DFT results

Cl-Si(100) surface (2×1, 1 Cl on each dimer atom), etch step (*O)(*Si)(*SiCl)SiCl + HCl(g) → (*Si)(*SiCl)SiCl2···*OH (HCl adding across the Si-O back bond; O inserted in one of its back bonds), 1.18 nm² surface cell by rev-vdW-DF2//r2SCAN+rVV10 (remark: not checked against measurements) => binding energy of the reactant to the surface (negative if bound) -0.15 eV, product energy minus the sum of the isolated reactant energies 0.93 eV, energy of reaction from isolated reactants to product at the most favorable site sampled 0.82 eV
amorphous SiO2 slab with an areal density of 4.1 OH per nm², etch step (*O)2Si(OH)2 + HF(g) → (*O)2SiF(OH) + H2O(g) (HF replacing OH, with a neighbouring group of the surface as the proton's relay), at one SiO₄ unit with initial-state Si–O distances of 1.60, 1.63, 1.64 and 1.64 Å, lateral cell area 1.45 nm² by ωB97M-V//r2SCAN+rVV10 (remark: not checked against measurements; one patch of a glass that a learned potential made; one site of one small amorphous model; the surface is metastable, as it has a lower form) => initial-state adsorption energy E_ads (negative values indicate binding) -0.70 eV, reaction energy from the separated reactants to the separated products -0.08 eV, energy of reaction at the most favorable site found, from isolated reactants to desorbed products -0.29 eV, ΔE from separated reactants to adsorbed products, prior to desorption -0.36 eV